Calculated properties

1. 4H-SiC, Mg–Sc defect pair (Mg_Si–Sc_Si), 4H, charge state -1, S = 1, Si(h) and Si(k) sites, approx. C1 symmetry: HSE06 (remark: the ground state is unsure) total net spin on carbon atoms 1.79 electrons, total net spin on magnesium atoms 0.07 electrons, total net spin on scandium atoms 0.08 electrons, total net spin on silicon atoms 0.05 electrons